Task: estimate the TASK on r2SCAN geometries result for ZnTe (space group F-43m) doped with 2.8×10²⁰ cm⁻³ As occupying 1.56% of the Te sublattice (ordered neutral dopants, r2SCAN+rVV10 lattice parameters of the pristine host, spin-orbit coupling neglected) (remark: not checked against measurements).
Answer: E<sub>V</sub> − E<sub>F</sub> 0.100 eV and depth of E<sub>F</sub> below the CB edge 2.681 eV

Q: What does LAK on r2SCAN geometries give for GaAlAs2 (P-4m2) with Cd on 12.5% of the Ga sites (1.4×10²¹ cm⁻³) (ordered alloy, periodic array of neutral dopants, at the undoped r2SCAN lattice, no spin-orbit coupling) (remark: not checked against measurements)?
A: The depth of E<sub>F</sub> below the valence-band edge for rigid undoped-host bands with the same hole count is 0.285 eV and the rigid-band density of states at the Fermi level of the undoped host at the same hole concentration is 7.7e+21 per eV per cm³.